First-principles data

At the LAK on r2SCAN geometries level, an In atom (bonded to 5 O and 1 H; to 6 O without the defect; 1.94 Å from the defect) at an O vacancy holding one H (charge +1; as H on metal; the missing O was bonded to 3 In and 1 Zn; nearest metals Zn at 2.1 Å, In at 2.1 Å, In at 2.6 Å, In at 2.8 Å and Ga at 3.0 Å) in InGaZnO₄ with an amorphous structure (remark: such values missed their lab check, which had only other elements; a learned potential made the glass; the structure isn't a minimum in HSE06) shows a ¹¹⁵In C_Q of -236 MHz.

At the HSE06 on r2SCAN geometries level, an In atom (bonded to 6 O at 2.06 to 2.28 Å) in amorphous InGaO_x (In/Ga = 3/1) (defect-free, quenched sample 2) (remark: such values missed their lab check, which had only other elements; a learned potential made the glass; the sign means little, as η is near 1) shows a ¹¹⁵In C_Q of -234 MHz.

According to DFT (r2SCAN), an In atom (bonded to 5 O at 2.05 to 2.19 Å) in amorphous 1:3:6 indium-gallium-zinc oxide (defect-free, quenched sample 1) (remark: such values missed their lab check, which had only other elements; a learned potential made the glass) has a ¹¹⁵In C_Q of -197 MHz and an electric field gradient asymmetry parameter of 0.80.

At the HSE06 on r2SCAN geometries level, an In atom (bonded to 6 O; to 5 O without the defect; 3.72 Å from the defect) at an O vacancy holding one H (charge +1; as H on metal; the missing O was bonded to 1 In and 2 Ga; nearest metals Ga at 2.1 Å, Ga at 2.5 Å, In at 3.1 Å, Ga at 3.2 Å and Ga at 3.6 Å) in amorphous In-Ga oxide (In:Ga = 2:1) (remark: such values missed their lab check, which had only other elements; a learned potential made the glass) shows a ¹¹⁵In C_Q of -201 MHz.

At the r2SCAN with semicore states level, an In atom (bonded to 6 O at 2.15 to 2.32 Å) in amorphous 3:1:1 indium-gallium-zinc oxide (defect-free, quenched sample 3) (remark: such values missed their lab check, which had only other elements; a learned potential made the glass) shows a ¹¹⁵In C_Q of -158 MHz.

According to HSE06 on r2SCAN geometries, an In atom (bonded to 5 O; 3.29 Å from the defect) at an O vacancy holding one H (charge -1; as H on metal; the missing O was bonded to 2 In, 1 Ga and 1 Zn; nearest metals In at 1.8 Å, In at 1.9 Å, In at 2.7 Å, In at 3.3 Å and Ga at 3.6 Å) in amorphous 5:1:3 indium-gallium-zinc oxide (remark: such values missed their lab check, which had only other elements; a learned potential made the glass; it may ionize in a larger cell; metals trap two of the electrons, and in HSE06 such forms are almost never as stable as charge +1) has a ¹¹⁵In C_Q of -218 MHz.

At the HSE06 on r2SCAN geometries level, an In atom (bonded to 5 O at 2.08 to 2.31 Å) in amorphous 3:1:2 indium-gallium-zinc oxide (defect-free, quenched sample 6) (remark: such values missed their lab check, which had only other elements; a learned potential made the glass) shows a ¹¹⁵In C_Q of 230 MHz.

At the HSE06 on r2SCAN geometries level, an In atom (with a share of the trapped electrons; neighbours O at 2.10, 2.12, 2.15 and 2.28 Å; nearest metal In at 2.87 Å; 1.85 Å from the defect) at an O vacancy (charge 0; the missing O was bonded to 3 In; nearest metals In at 1.5 Å, In at 1.9 Å, In at 2.6 Å, In at 3.0 Å and In at 3.5 Å) in amorphous 10:1:1 indium-gallium-zinc oxide (remark: such values missed their lab check, which had only other elements; a learned potential made the glass) shows a ¹¹⁵In C_Q of 125 MHz and an electric field gradient asymmetry parameter of 0.55.

At the HSE06 on r2SCAN geometries level, an In atom (bonded to 6 O at 2.13 to 2.58 Å) in amorphous InGaO_x (In/Ga = 1/1) (defect-free, quenched sample 3) (remark: such values missed their lab check, which had only other elements; a learned potential made the glass) shows a ¹¹⁵In C_Q of 266 MHz.

At the DFT (r2SCAN) level, an In atom (bonded to 5 O; 3.60 Å from the defect) at an O vacancy (charge 0; the missing O was bonded to 1 In, 1 Ga and 1 Zn; nearest metals Ga at 1.4 Å, In at 1.8 Å, Zn at 2.0 Å, In at 3.6 Å and In at 3.8 Å) in amorphous 2:1:1 indium-gallium-zinc oxide (remark: such values missed their lab check, which had only other elements; a learned potential made the glass) shows a ¹¹⁵In C_Q of 286 MHz and an electric field gradient asymmetry parameter of 0.64.

According to DFT (r2SCAN), an In atom (bonded to 5 O; 3.84 Å from the defect) at interstitial H (charge -1; as H on metal; nearest metals In at 1.9 Å, In at 2.1 Å, In at 3.6 Å, In at 3.7 Å and In at 3.8 Å) in amorphous InZnO_x (In/Zn = 2/1) (remark: such values missed their lab check, which had only other elements; a learned potential made the glass; usually not the lowest form at this charge) has a ¹¹⁵In C_Q of 250 MHz and an electric field gradient asymmetry parameter of 0.29.

At the HSE06 on r2SCAN geometries level, an In atom (bonded to 5 O; 3.40 Å from the defect) at interstitial H (charge +1; as a hydroxyl; nearest metals In at 2.6 Å, Zn at 2.6 Å, In at 2.7 Å, In at 2.8 Å and Ga at 3.2 Å) in amorphous 4:1:1 indium-gallium-zinc oxide (remark: such values missed their lab check, which had only other elements; a learned potential made the glass; the sign means little, as η is near 1) shows a ¹¹⁵In C_Q of -158 MHz.